First-principles data

bare surface of noncrystalline InGaZnO4, etch step (*Br)(*OH)GaBr2 → the surface without it + GaBr3(g) (GaBr3 leaving; once the site has reacted with 3 HBr), at the Ga that starts bonded to O at 1.93, Br at 2.28, Br at 2.28 and Br at 2.39 Å, whose 1.93 Å bond breaks, 1.16 nm² cell / HSE06-D3(BJ)//r2SCAN+rVV10 (remark: not checked against measurements; it's only for a move to another site; one patch of a glass that a learned potential made; the saddle may be that of another motion) / Ea 1.62 eV / activation energy of the reverse reaction starting from the adsorbed products 1.61 eV / maximum energy increase from any state to any later state along the reaction path, counting desorption 2.44 eV
protonolysis reaction Sn(CH3)4(g) + CH3CH2OH(g) → Sn(CH3CH2O)(CH3)3(g) + CH4(g) / PBE0-D3(BJ)//ωB97X-D3(BJ) (remark: the same calculation in ωB97M-V missed its lab check on activation energies) / enthalpy of the singlet transition state relative to the separated reactants at 298 K 123.7 kJ mol⁻¹
In_2 cluster on H-terminated 4H-SiC(0001) (one H per top-layer Si atom), lowest form found, unreacted with the surface / rev-vdW-DF2 (remark: the same calculation in r2SCAN+rVV10 missed its lab check) / energy released per atom when isolated adatoms aggregate into the cluster (positive if exothermic) 0.51 eV / E_(N−1) + E1 − EN (adsorbed clusters and isolated adatom) 1.02 eV / per-atom atomization energy of the supported cluster, to free atoms and the bare surface 0.92 eV
amorphous In-Ga-Zn oxide (In:Ga:Zn = 3:1:1), O atom (bonded to 3 In and 1 Zn; 3.41 Å from the defect) at interstitial H (charge +1; as a hydroxyl; nearest metals In at 2.5 Å, Ga at 2.6 Å, Zn at 2.6 Å, In at 2.6 Å and In at 2.7 Å) / LAK on r2SCAN geometries (remark: such values missed their lab check; a learned potential made the glass) / ¹⁷O quadrupolar coupling constant C_Q 2.59 MHz
β-Si3N4(0001) with 6.0 NH2 and 6.0 NH per nm², band of the Hf-N stretch of NH2 bonded to Hf (mixed with the motion of the slab's own bonds; the higher in wavenumber of 2 such; one mode per cell) at the reacting site before the step N-HfCl(NH2)2* + NH3 → N-Hf(NH2)3* + HCl (earlier: HfCl4 binds at N-H and loses Cl as HCl, then NH3 replaces the grafted group's Cl with NH2, releasing HCl (twice)), 1.5 nm² cell / r2SCAN+rVV10 / average length of the stretching bonds 2.080 angstrom / Cartesian IFC between the bonded atoms in the bond direction 13.9 eV/Å²
β-Ga2O3 (010) surface without adsorbates, N atom (in C2H6N; bonded to 2 C, and to 2 Ga of the surface) of the adsorbed product of the step Hf(NMe2)4 → Hf(NMe2)3* + NMe2*, coverage 0.73 per nm² / HSE06 ΔSCF on r2SCAN+rVV10 geometries (remark: not checked against measurements; the surface is metastable, as it has a lower form; the product may have lower forms) / N 1s ΔBE (ref.: N bound to 2 C and 1 Hf in gaseous Hf[N(CH3)2]4) 1.92 eV
adsorbate-free AlN(10-10), ordered monolayer of the carboxylic acid C8H8O2 (R-COOH → RCOO* + H*, R = benzyl, H* on a surface anion), 4.32 molecules per nm², 2 per cell / BEEF-vdW on rev-vdW-DF2 geometries (remark: not checked against measurements) / energy change per molecule on reaction of the gas with the uncoated surface (negative if energy is released) -4.10 eV
bare C54-TiSi2(001), F atom (bonded to C, and to Ti of the surface; one of 2 alike) of intact adsorbed CF2, coverage 0.64 per nm² / RPBE ΔSCF on r2SCAN+rVV10 geometries (remark: not checked against measurements; the thin slab distorts; the surface is metastable, as it has a lower form; at best metastable, as a reacted form is lower) / F 1s binding energy shift relative to F bonded to C in gas-phase CF2 (work function of the adsorbate-free surface added) -5.65 eV
amorphous In-Zn oxide (In:Zn = 5:1), In atom (bonded to 4 O and 1 H; to 5 O without the defect; 2.20 Å from the defect) at an O vacancy holding one H (charge +1; as H on metal; the missing O was bonded to 3 In; nearest metals In at 2.1 Å, In at 2.3 Å, In at 2.4 Å, Zn at 3.1 Å and In at 3.8 Å) / r2SCAN meta-GGA (remark: such values missed their lab check, which had only other elements; a learned potential made the glass; the sign means little, as η is near 1) / C_Q(¹¹⁵In) 264 MHz / EFG asymmetry parameter η 0.99
a-InGaZnO (In:Ga:Zn = 2:1:1), O atom (bonded to 2 In, 1 Ga and 1 Zn; to 3 In and 1 Ga without the defect; 1.87 Å from the defect) at an O vacancy (charge 0; the missing O was bonded to 2 In, 1 Ga and 1 Zn; nearest metals Ga at 2.2 Å, Zn at 2.2 Å, In at 2.3 Å, In at 2.6 Å and In at 3.0 Å) / LAK on r2SCAN geometries (remark: such values missed their lab check; a learned potential made the glass; includes a lasting rearrangement of the glass) / ¹⁷O quadrupolar coupling constant C_Q 2.66 MHz
splitting of adsorbed Al(C2H5)2Cp into adsorbed Al(C2H5)2 and adsorbed cyclopentadienyl on Al/Ru-terminated RuAl(110) / optB88-vdW//rev-vdW-DF2 (remark: the same calculation in rev-vdW-DF2 missed its lab check) / transition-state energy relative to the gas-phase reactant -2.78 eV
OH-terminated α-cristobalite SiO2(101) bearing 4.9 single Si–OH groups per square nanometer, surface O atom (bonded to H and Si, and to V of the adsorbate; level with the adsorbate-free surface's top heavy atom) beside the adsorbed product of the step O-VCl3* + H2O + H2O → O-VCl2(OH)* + HCl + H2O (earlier: VCl4 binds at O-H and loses Cl as HCl), coverage 0.61 per nm² / r2SCAN ΔSCF on r2SCAN+rVV10 geometries (remark: its lab check passed, but had no case like this; the product may have lower forms) / O 1s binding energy (referenced to the vacuum level of the adsorbate-free surface, calibrated to one measured line) 539.37 eV / O 1s core-level shift with respect to the substrate line 1.40 eV / O 1s initial-state shift vs. the substrate line 1.20 eV / core-hole screening contribution to the O 1s BE shift relative to the substrate signal 0.20 eV
N_O-F complex near the a-HfO2/a-In2O3 interface, 2.3 Å into the amorphous In2O3 from interface 1 / HISS (remark: one site in one model; shallow levels aren't counted; includes a wider rearrangement of the stack) / lowest-formation-energy charge state with the Fermi level at the valence band edge of amorphous In2O3 6 e / stable charge state at the CBM of amorphous In2O3 3 e
the aqueous cleavage of the Si-H bond of SiF3-H by water (helped by H3PO4), 3 further explicit waters, etchant at 1 mol/L, associative path / r2SCAN-D4/SMD//B3LYP-D4 (remark: this method missed its lab check; the change with temperature is unreliable) / log10 of the Eyring rate constant per bond (s⁻¹) at 80 °C and 1 M etchant 3.4 / log10 of the Eyring rate constant per bond (s⁻¹) at 160 °C and 1 M etchant 3.7
zinc-blende gallium antimonide (F-43m, No. 216), point defect Va(Sb), charge -1, atom: Ga with 4 Sb at 2.64 to 2.67 Å, 5.2 Å from the defect / r2SCAN ΔSCF (remark: such values missed their lab check, which had only other elements; metastable, as the same atoms form a lower defect; one k-point can split like atoms by about 0.3 eV) / change in gallium 2p binding energy from its perfect-crystal value -0.30 eV / initial-state contribution to the Ga 2p core-level shift relative to the perfect crystal -0.28 eV / final-state contribution to the Ga 2p core-level shift relative to the perfect crystal -0.02 eV
rutile SnO2(110) hydroxylated to 4.7 terminal OH and 4.7 bridging OH per nm², surface O atom (bonded to H and Sn, and to Al of the adsorbate; donating an H bond to O; 0.1 Å above the adsorbate-free surface's top heavy atom) beside the adsorbed product of the step O-H* + AlMe3 → O-AlMe2* + CH4, coverage 0.78 per nm² / r2SCAN+rVV10 (remark: the product may have lower forms) / d(O–H) 0.98 angstrom / d(O–Sn) 2.12 angstrom / interatomic distance of the O-Al bond (substrate to adsorbate) 1.89 angstrom / d(H···O) of the donated H-bond 2.09 angstrom
reaction MoO2Br2* + Al* → MoO2Br* + AlBr* on Mo(110) precovered with 14.3 Al per nm², 1.12 nm² cell / harmonic transition-state theory on RPBE//rev-vdW-DF2 (remark: an adsorbed state may be short-lived; it may split as it lands; may be too fast, as any rise to the separated fragments isn't counted) / log10 of the forward reaction rate per site in s⁻¹ at unit coverages and 200 °C 8.3 / log10 of the forward reaction rate per site in s⁻¹ at unit coverages and 300 °C 9.1 / log10 of the forward reaction rate per site in s⁻¹ at unit coverages and 400 °C 9.6
BaTiO3 (perovskite, 8 f.u. cell, 2 Nd in place of Ba, 2 Al in place of Ti), one quasi-random cell, stress-free, space group Cm, pseudocubic axes a ≤ b ≤ c / GGA-PBEsol (remark: not checked against measurements; includes local shifts around the defects) / mean Ti polar displacement along the a axis 0.019 angstrom / average b-axis polar displacement of titanium atoms 0.050 angstrom / mean Ti polar displacement along the c axis 0.050 angstrom
amorphous SiO2 layer between (110)-oriented tungsten electrodes with an additional 1.8 oxygen atoms per square nanometre, W atom (bonded to 1 O at 2.16 Å, 1 Si at 2.61 Å and 8 W at 2.65 to 3.25 Å; 2.0 Å from the defect's centre; in the electrode's outer plane) at an O vacancy (1.7 Å into the amorphous SiO2 from the electrode's outer plane) in a stack / PBEsol ΔSCF on r2SCAN geometries (remark: atoms' shifts narrowly missed their lab check; one small model of the interface; the stack has a lower, rebuilt form) / W 4f core-level shift relative to the same atom in the defect-free structure -0.29 eV / initial-state term of ΔEB(W 4f) relative to the same atom in the defect-free model -0.34 eV / W 4f ΔBE, final-state part (with defect minus without, same atom) 0.05 eV
interstitial hydrogen near the interface between amorphous HfO2 and monolayer MoS2, 0.5 Å into the amorphous HfO2 from interface 2, bonded to 1 O at charge +1, bonded to 1 Hf at charge -1 / HISS (remark: one site in one model; shallow levels aren't counted) / energetically favored charge state across the whole bandgap of monolayer (ML) MoS2 1 e
zircon-type hafnium silicate, (Y(Hf)–P(Si)) defect complex, charge +1, spin 1/2, about Cs symmetry, nucleus: Y with 8 O at 2.19 to 2.48 Å, part of the defect, 2.48 Å from the atom with the most spin / PBEsol on HSE06 geometries / net unpaired spin inside the atomic Voronoi polyhedron -0.003 electrons
amorphous In-Zn oxide (In:Zn = 2:1), O atom (bonded to 4 In at 2.08 to 2.40 Å), defect-free, quenched sample 3 / LAK on r2SCAN geometries (remark: such values missed their lab check; a learned potential made the glass) / ¹⁷O quadrupolar coupling constant C_Q 1.98 MHz
pristine In0.5Ga0.5As (110) facet, O atom (bonded to H and C, and to Ga of the surface) of intact adsorbed iPrOH, coverage 0.69 per nm² / r2SCAN on r2SCAN+rVV10 geometries (remark: the alloy is an ordered stand-in) / ground-state Bader charge of O -1.23 e / Bader charge on core-ionised O, counting the hole's positive charge -0.81 e / Bader electron gain ΔN of the adsorbate in response to core ionization (overestimates the transferred charge) 0.26
H3O⁺-mediated Ti–O bond hydrolysis in Ti(OH)3–OTi(OH)3 (TiO2 cluster model) in aqueous solution, 2 further explicit waters, etchant at 1 mol/L, hydrolysis / PBE0-D3(BJ)/SMD//B3LYP-D4 (remark: this method missed its lab check; the change with temperature is unreliable; the metal has fewer neighbors than in many solids, so may react far more easily than its film; the metal may hold too few waters; ωB97M-V's barriers on metals are below measured ones; forms with a further bridge, which can be much lower, were left out) / log10 of the Eyring rate constant per bond (s⁻¹) at 80 °C and 1 M etchant 7.2 / log10 of the Eyring rate constant per bond (s⁻¹) at 160 °C and 1 M etchant 7.4
unsupported (111) thin film of fluorite-structured CeO2 (Fm-3m) with 5 cation layers, at -2% biaxial strain, bare / r2SCAN+rVV10 (remark: not checked against measurements) / d_1,2 (cation layers numbered from the surface, mean of both surfaces) 3.190 angstrom / d_2,3 (cation layers numbered from the surface, mean of both surfaces) 3.210 angstrom
a stack of α-In2Se3 (fourfold side up), α-In2Se3 (fourfold side down) and α-In2Se3 (fourfold side down) (bottom to top) in AcBbA CaAbC BcCaB stacking, sites lettered from the bottom, anions in capitals / DFT-LDA (remark: not checked against measurements; rough, as the gap is nearly or fully closed) / energy of the valence band top measured from the vacuum level above -6.485 eV / conduction band edge with respect to the vacuum level above the slab -6.564 eV
h-BN (P63/mmc), Be on B's site next to C on N's site, at the measured lattice, charge 0, spin 1, about C2v symmetry / DD-PBE0 on HSE06 geometries (remark: such values missed their lab check; the ground state is unsure; not corrected for spin contamination; values under 150 MHz may be the supercell's) / axial ZFS DSS from the spin-spin interaction alone 19410 MHz / spin-spin ZFS parameter abs(ESS) 15 MHz
vacancy-compensated Sc-doped Pca2₁ Hf0.5Zr0.5O2, Sc on 12.5% of cation sites and vacancies on 3.12% of O sites, (001) film at +2% biaxial strain, one quasi-random Hf14Zr14Sc4O62 cell, uniform polarization reversal through the tetragonal structure / HSE06 on r2SCAN+rVV10 geometries (remark: not checked against measurements; the tetragonal structure is distorted) / energy barrier to polarisation reversal, ΔEb 22.7 meV per formula unit
gas-phase silylation Sc(acac)3 + SiH4 → Sc(SiH3)(acac)2 + Hacac, Hacac: acetylacetone (enol), acac: acetylacetonate / ωB97X-D3(BJ) / Sc-Si bond length in the first product (bond formed by the reaction) 2.71 angstrom / Mayer bond order of the first product's new scandium–silicon bond 0.84 / Hirshfeld charge q(Sc) in the first product 0.51 e / H–O internuclear separation for the new bond in the second-listed product 1.01 angstrom / second-product Mayer bond order for the newly created H–O bond 0.86
Na-substituted wurtzite ZnO, 8.33% on cation sites, with 4.17% of O sites vacant to compensate, stress-free, one quasi-random Zn44Na4O46 cell, lowest unconstrained path found for polarization reversal in 48 formula units / HSE06 on r2SCAN+rVV10 geometries (remark: not checked against measurements) / energy barrier to polarisation reversal, ΔEb 40.4 meV per formula unit
post-reaction complex for the gas-phase ligand metathesis MoO2(C2H5)Br + Zn(C2H5)2 → MoO2(C2H5)2 + Zn(C2H5)Br, singlet / ωB97X-D3(BJ) (ωB97X-V for some structures) / entropy with respect to the infinitely separated reactants (298 K, 1 bar) -197.2 J/(mol K)
HfO2/SiO2 bilayer on (001) silicon, Si atom (bonded to 4 Si at 2.36 to 2.39 Å; 5.6 Å from the defect's centre; 1.8 Å into the Si from the Si/SiO2 interface at the channel's upper face) at interstitial H (charge -1; 1.4 Å into the amorphous SiO2 from the Si/SiO2 interface at the channel's upper face) in a stack / PBEsol ΔSCF on HSE06 geometries (remark: atoms' shifts narrowly missed their lab check; one small model of the interface; the frozen core made Si's shifts 12% too large in test molecules) / Si 2p BE shift (zero at the mean line inside defect-free Si) -0.29 eV / initial-state Si 2p CLS vs. the mean line of the defect-free Si interior -0.40 eV / Si 2p XPS shift, screening part (ref. average peak position inside defect-free silicon) 0.11 eV